Calculated properties

[PET-OMAD-S+D3(BJ) (machine-learned potential)] ScInN2 (R-3m), +2% biaxial strain in the (10-10) plane: energy relative to the unstrained cell = 10.66 meV/atom, mean in-plane stress, positive in tension = 7.079 GPa